Calculated properties

According to DFT (PBEsol), Li14 Mn2 O9 (P-3) has a magnetic moment per atom of 0.40 μB/atom. According to hybrid DFT (HSE06), a neutral Ne(i) center in Br1 H1 K2 S1 (P21/m) (40-atom cell, from the pure elements) has a formation enthalpy of 0.45 eV. According to hybrid DFT (HSE06), a Cl(O) center (next to 2 Y) in Ba1 O4 Y2 (Cmcm) (1 in 16) has a substitution energy E_sub of 3.49 eV. At the optB88-vdW level, a neutral S(Ti) center (next to 6 S) in Pt3 S5 Se5 Ti2 (P3m1) (45-atom cell, from the pure elements) (remark: doubtful: it includes the strain energy of another functional's geometry) shows a formation enthalpy of 5.27 eV. At the DFT (PBEsol) level, the (110) surface of Mo1 Ta2 (I4/mmm) (6.8 Å film) shows a workfunction of 4.76 eV. At the AM05 level, W substituting for Ta in TaNb2AlB8 (P6/mmm) (1 in 4) shows a DOS near EF (about ±0.4 eV) of 0.260 states/eV per atom. According to SevenNet-l3i5 (machine-learned potential), a C(Ge) center (site 2 of 4) in Ge3 Si2 Sn1 (P-4m2) (1 in 12) has a substitution energy E_sub of 0.99 eV. According to BLYP, Ir1 Li1 Sb1 Sc1 (F-43m) has a theoretical lowest direct band-gap energy E_dir of 0.822 eV. At the DFT (PBEsol) level, Cd substituting for Mg (next to 7 Ag, 4 Mg and 3 Pd) in Mg4Pd2Ag3 (P-3m1) (1 in 16) shows a substitution energy E_sub of 0.32 eV. At the DFT (r2SCAN) level, In substituting for Mo (site 1 of 2) in beta-MgMoO4 (C2/m) (1 in 4) shows a total spin magnetic moment of the cell of 3 μ_B and a largest local spin magnetic moment μ_spin of 0.580 μ_B. At the r2SCAN+SOC level, the (100) surface of Pd2 Pt8 Rh1 (C2/m) (20.3 Å film) (remark: doubtful: it includes the strain energy of another functional's geometry) shows a γ_surf of 1.94 J m⁻². At the r2SCAN+SOC level, the (11-20) surface of Au2 Ge2 Mg1 Sr1 (P-3m1) (4.4 Å film) shows a γ_surf of 0.85 J m⁻².